Simulation summary

compound & case & functional & remark & Bader charge of O (with the core hole, counting its charge) [e] \\
\hline
ZrO$_{2}$($\bar{1}$11) (monoclinic, hydroxylated, bridging OH at 4.5 nm⁻²) & surface O atom (bonded to H, and to C of the adsorbate; 1.3 Å above the adsorbate-free surface's top heavy atom) beside reacted CF2 (split into CHFO (with OH from the slab, on Zr) and F (on Zr)), adsorbed at an areal density of 0.75/nm² & r²SCAN on r²SCAN+rVV10 geometries & other products may be lower; less sure, as electrons probably drifted into a level that the hole pulls down & -0.80 \\